Nb3Al2N (space group P4132), (100) slab by r2SCAN → work function φ 3.8 eV